{"formula": "zb-AlN:Li,Ta with Li on 8.33% and Ta on 8.33% of cation sites", "case": "σ = 0, single SQS configuration, Al₄₀Li₄Ta₄N₄₈", "xc": "r²SCAN+rVV10", "average Bader charge of Al [e]": 2.49, "average Bader charge of Ta [e]": 2.47, "average Bader charge of Li [e]": 0.87, "average Bader charge of N [e]": -2.35}
{"formula": "tetragonal (P42/nmc) HfO2 with Al on 6.25% of the cation sites, Gd on 6.25% of the cation sites and compensating vacancies on 3.12% of the O sites", "case": "stress-free, one quasi-random Hf28Al2Gd2O62 cell", "xc": "r²SCAN+rVV10", "remark": "the tetragonal cell is distorted, and is tetragonal only on average", "average Bader charge of Al [e]": 2.58, "average Bader charge of Hf [e]": 2.73, "average Bader charge of Gd [e]": 2.22, "average Bader charge of O [e]": -1.39}
{"formula": "planar-constrained hexagonal h-AlN with 8.33% of the cations replaced by Ca and 8.33% by Hf", "case": "in-plane lattice fixed to that of wurtzite (0001) at +2% biaxial strain, one Al₄₀Ca₄Hf₄N₄₈ special quasirandom structure", "xc": "r²SCAN+rVV10", "average Bader charge of Al [e]": 2.52, "average Bader charge of Ca [e]": 1.37, "average Bader charge of Hf [e]": 2.35, "average Bader charge of N [e]": -2.40}
{"formula": "yttrium-doped AlN, hexagonal BN-like polymorph with planarity enforced, 8.33% cation-site doping", "case": "in-plane lattice fixed to that of wurtzite (0001) at +1% biaxial strain, one Al₄₄Y₄N₄₈ special quasirandom structure", "xc": "r²SCAN+rVV10", "average Bader charge of Al [e]": 2.52, "average Bader charge of Y [e]": 1.94, "average Bader charge of N [e]": -2.47}